Computed values

compound  space group  functional  result
BiCaSr2O6  C2/m, No. 12  r2SCAN meta-GGA  number of 6s electrons per bismuth atom in filled states 0.9; DOS-weighted average of E − EF over occupied Bi 6s states -7.93 eV; number of 6p electrons per bismuth atom in filled states 1.1; DOS-weighted average of E − EF over occupied Bi 6p states -3.35 eV; number of 2p electrons per oxygen atom in filled states 5.1; DOS-weighted average of E − EF over occupied O 2p states -1.33 eV
CdCrBaH6  P-6m2, No. 187  r2SCAN meta-GGA  saturation magnetisation μ_0M_s 0.28 T; degree of spin polarisation at the Fermi energy 0.0 %
Zr3Mg4  I4/mmm, No. 139  r2SCAN meta-GGA  reflectivity at 450 nm 56 %; reflectivity at 550 nm 59 %; reflectivity at 633 nm 59 %; reflectivity at 650 nm 59 %
MoNi5Zn4  P4/mmm  r2SCAN meta-GGA  CIELAB lightness L* 82; CIELAB red-green coordinate a* -1; b* (CIELAB color) 10; C* 10